Simulation summary

ordered AgIn₀.₅Ga₀.₅O₂ [P3̄m1] / SevenNet-0 (machine-learned potential) (remark: without LO-TO splitting) / maximum zone-center phonon frequency (no LO-TO splitting) 628 1/cm
URuSb₂ [P4/nmm] / PET-OMat-S (machine-learned potential) (remark: without LO-TO splitting) / maximum zone-center phonon frequency (no LO-TO splitting) 193 1/cm
Ca₃Ga₃Si₂SbO₁₄ [P321] / DFT-PBEsol / effective mass of electrons 0.45 m_e
Hf₄BN₃ [Pm3̄m] / hybrid DFT (HSE06) / density of states within about 0.2 eV of the Fermi energy 0.210 states/eV per atom
C₁₀H₅Cl₂NO₂ [P1̄], under 3 GPa pressure / mBJ (remark: doubtful) / orientationally averaged effective hole mass (harmonic average) 4.839 m_e
In₄N₃P [Cm], (001) in-plane biaxial strain of +2.4% / N12 / mean atomic volume 18.0 Å³ per atom
V3Rh [Pm-3n] / AM05 (remark: doubtful) / density of states within about 0.2 eV of the Fermi energy 0.810 states/eV per atom
Au₂AgSn₄ [R3̄m], under 3 GPa pressure / DFT (LDA) / calculated band gap E_g 0.00 eV
silver gallium sulfide [P3m1], uniaxially strained by -3% along [112̄0] / DFT-PBEsol (remark: doubtful: the cells may differ in a second way, such as a distortion that only some of them made, so their differences needn't come from the stated change) / effective mass of electrons 0.32 m_e
Cu2FeAlO4 [P-3m1] / DFT (LDA) (remark: doubtful: it includes the strain energy of another functional's geometry) / heat of formation -1.80 eV/atom
InSbCl6 [C2/m] / DFT (r2SCAN) / orientationally averaged effective hole mass (harmonic average) 1.070 m_e
La3BiSe2 [P-3m1], +0.5% biaxial strain in the (0001) plane / PET-OMAD-S (machine-learned potential) / mean atomic volume 30.1 Å³ per atom
N-niobium pentoxide, (001) in-plane biaxial strain of +2% / HISS / effective mass of electrons 0.82 m_e [experimental value: unstrained Nb2O5 (phase not stated): electron mass 3 m_e (density-of-states)]
MoNbSe₂Te₂ [P3m1] / DFT (LDA) (remark: doubtful: it includes the strain energy of another functional's geometry) / heat of formation -0.43 eV/atom
ordered RbSr₀.₅Ca₀.₅As₀.₅P₀.₅ [Pm], uniaxially strained by -1.5% along [100] / DFT-PBEsol / mean atomic volume 35.0 Å³ per atom
Ni₃Sb₂ [Ibam], (001) in-plane biaxial strain of -1% / DFT (r2SCAN) / a-axis lattice constant 6.065 Å / unit cell dimension b 10.29 Å / lattice constant c 4.977 Å / crystallographic density D_x 8.968 g/cm3 / mean distance to the closest neighbouring atom 2.496 Å / distance from nickel to the closest atom in its first coordination shell 2.489 Å
MgMn₂B₂ [I4/mmm] / DFT-PBEsol / heat of formation -0.15 eV/atom
rhombohedral cesium lead fluoride / DFT-PBEsol / effective mass of electrons 0.82 m_e
Zn3Cd5S8 [Pm] / revPBE0 / calculated direct band gap 3.188 eV
AgSbO₂ [Pma2] / TM / onset of the high-absorption region (α ≥ 10/μm) 2.292 eV / reflectivity R(λ = 589 nm) 27.19 % / RI at 589 nm 3.148 / imaginary refractive index (589 nm) 0.297 / RI at 193 nm 1.839 / imaginary refractive index (193 nm) 1.301
TaHfW₄ [C2/m] / WC / density of states within about 0.2 eV of the Fermi energy 0.595 states/eV per atom
Mo₃VS₈ [P6̄m2], (0001) in-plane biaxial strain of +0.75% / MS-B86bl / density of states within about 0.4 eV of the Fermi energy 0.104 states/eV per atom / spin polarization near the Fermi level -46.63 % / maximum atom-resolved spin moment 0.977 μB
Ba2In2O5 [Ima2], +2% uniaxial strain along [010] / TASK (remark: doubtful) / orientationally averaged effective hole mass (harmonic average) 0.779 m_e
SrAg₂Sn₃ [P6/mmm], in the unit cell of SrAg₂Al₃ / PET-OMat-S (machine-learned potential) / bulk modulus K 148 GPa
CrOF2 [P4/mmm] / MACE-MPA-0 (machine-learned potential) (remark: not the ground state) / bulk modulus K 80 GPa
Ti₃Ru₂Al [P4/mmm] / DFT-PBEsol / second-order elastic constant C33 200.3 GPa / second-order elastic constant C44 101.4 GPa / ν_H 0.301 / polycrystalline longitudinal elastic wave velocity v_l 6.405 km s⁻¹ / speed of sound (shear waves, polycrystal) 3.417 km s⁻¹ / elastic-constant Debye temperature T_D 464.7 K
silver gallium telluride [Amm2] / DFT (LDA) / density of states within about 0.4 eV of the Fermi energy 0.281 states/eV per atom
SrCa2Al4O9 [R32] / MACE-MPA-0+D3(BJ) (machine-learned potential) / lowest zone-center optical phonon frequency (negative if imaginary) -123.0 1/cm
Al2Ni [I4/mcm] / DFT-PBEsol / density of states within about 0.4 eV of the Fermi energy 0.406 states/eV per atom
MoCo₄Pt [F4̄3m], (001) biaxial strain, ε_∥ = +3%, ε_⊥ = 0 / DFT-PBEsol (remark: doubtful) / calculated band gap E_g 0.00 eV
Co₃Si [Fm3̄m], in the unit cell of Ru₃Si / DFT (r2SCAN) / magnetization M 1.31 μB per atom
InB3N2P2 [Pm] / PET-MAD-S 1.6 (machine-learned potential) / lowest zone-center optical phonon frequency (negative if imaginary) 60.59 1/cm